Formula	Space group	Theory	Volume per atom [Å3/atom]
Na₂SnICl₃	Amm2	DFT (PBEsol)	28.5
SnPb₅SeTeS₄	Pm	PET-OMat-S (machine-learned potential)	29.2
CoPt5	Cmmm	DFT (PBEsol)	14.4
ScGa₂AlO₆	C2/c	DFT (PBEsol)	10.7